[PET-OMAD-S (machine-learned potential)] monoclinic Sn6SiC5 (space group Cm, #8): minimum optical phonon frequency ω_min at the Γ point (imaginary modes negative) = -386.5 cm-1
[MACE-MPA-0 (machine-learned potential)] Ge2PBr, sheet, +2% biaxial strain in its plane: total energy per atom referenced to zero strain = 3.639 meV/atom, average in-plane stress (tensile positive) = 1.248 N/m
[GGA-PBEsol] monoclinic PbSi9 (space group C2, #5): DOS(EF) = 0.336 states/eV per atom
[DFT-LDA] rhombohedral Ge2Si3C3Sn2 (space group R3m, #160): near-Fermi-level density of states (DOS, window half-width ≈ 0.2 eV) = 0.153 states/eV per atom
[PET-OMAD-S (machine-learned potential)] rhombohedral Si5CGe4 (space group R3m, #160), uniaxial strain ∥ [1-100]: +2%: volume = 19.1 Å^3/atom
[GGA-PBEsol] tetragonal HfNbCN (space group P4/mmm, #123): near-Fermi-level density of states (DOS, window half-width ≈ 0.2 eV) = 0.349 states/eV per atom, average vF = 8.040 10⁵ m/s
[r²SCAN] hexagonal Ag3Sn (space group P-6m2, #187) (remark: doubtful): near-Fermi-level density of states (DOS, window half-width ≈ 0.2 eV) = 0.290 states/eV per atom, average vF = 11.21 10⁵ m/s
[GGA-PBEsol] RbKAl2H8 (space group Cmmm) (remark: without LO-TO splitting): ω_max(Γ) = 1760 cm-1